According to DFT-r2SCAN, the (001) ordered Hf0.2Zr0.8C surface in I4/mmm has an electron work function of 4.04 eV.

According to DFT-r2SCAN, BaPtSn in Pnma has a heat of formation of -0.86 eV atom⁻¹.

At the r2SCAN+rVV10 level, LiRhTe2 in P-3m1 shows a theoretical density of 7.08 g/cm3, an energy relative to competing phases of 34 meV atom⁻¹, a cohesive energy E_c of 3.80 eV atom⁻¹ and a density of states at the Fermi level of 0.23 per eV per atom.

According to DFT-r2SCAN, Sr2AlO3F in P4/nmm has a theoretical density of 4.88 g/cm3, an energy relative to competing phases of 17 meV atom⁻¹ and a cohesive energy E_c of 5.80 eV atom⁻¹.